DFT (r2SCAN) gives Ga2TeSe [P4mm] a density of states within about 0.2 eV of the Fermi level of 0.332 states/eV per atom, a mean Fermi velocity of 9.759 10⁵ m/s, a Drude plasma energy (mean over directions) of 6.266 eV, a Drude plasma energy (in the basal plane) of 7.540 eV, a Drude plasma energy (along c) of 2.027 eV and a resistivity times mean free path, ρλ (mean over directions) of 13.55 10⁻¹⁶ Ω m².
DFT (LDA) gives ZrV2Ga4 [I4/mmm, tetragonal] a volume of 14.7 Å³ per atom.
DFT (PBEsol) predicts that La2YSn [P4/mmm, tetragonal] has a resistivity times mean free path, ρλ (mean over directions) of 13.71 10⁻¹⁶ Ω m², a resistivity times mean free path, ρλ (in the basal plane) of 13.84 10⁻¹⁶ Ω m², a resistivity times mean free path, ρλ (along c) of 13.47 10⁻¹⁶ Ω m², a Poisson's ratio (Hill average) of 0.245, a longitudinal speed of sound in a polycrystal of 3.610 km/s and a transverse speed of sound in a polycrystal of 2.097 km/s.
DFT (r2SCAN) gives Be2Zn3STe4 [R3m, rhombohedral] a theoretical smallest direct gap of 1.470 eV.
DFT (PBEsol) gives Na3AuO [Pm-3m, cubic] a mean electron effective mass of 0.24 electron masses.
vdW-DF-cx gives LaAs2O4Br [P4/mmm, tetragonal] a formation energy of -1.91 eV per atom.
hybrid DFT (HSE06) gives Ti2RuAl [Immm, orthorhombic] (remark: without LO-TO splitting) a highest zone-center phonon frequency of 329 cm⁻¹.
rVV10 gives ZrSn2S5Se [Cm, monoclinic] a bulk modulus of 34 GPa.
SevenNet-0 (machine-learned potential) predicts that Pd3Ni3Cu2AuIn3 [P-1, triclinic] (remark: doubtful: it relaxed to a cell whose proportions differ from the given one's by over 8%) has a formation energy of -0.20 eV per atom.
PET-MAD-S 1.6 (machine-learned potential) predicts that Sr2CaLaIr [P4/mmm, tetragonal] has a shear modulus (Hill average) of 16.73 GPa, a Young's modulus (Hill average) of 42.80 GPa, an elastic constant C11 of 55.81 GPa, an elastic constant C12 of 6.44 GPa, an elastic constant C13 of 23.10 GPa and an elastic constant C33 of 92.02 GPa.
DFT (PBEsol) gives AlGa3Te6 [P1] a formation energy of -0.29 eV per atom.
MVS predicts that 4Hb-TaS2 [P6_3/mmc, hexagonal] (ε_biax = -1% in the (0001) plane) has a theoretical band gap of 0.00 eV.